Within r2SCAN+rVV10, a surface Hf atom (bonded to 6 O; 0.9 Å below the adsorbate-free surface's top heavy atom) beside reacted Si2H6 (split into H5Si2 (on Hf and O) and H (on Hf)) on clean m-HfO2(001) (at a coverage of 0.95/nm²) (remark: the surface is metastable, as it has a lower form; other products may be lower) is found to have a shortest Hf–O bond length of 2.03 Å and a longest Hf–O bond length of 2.29 Å.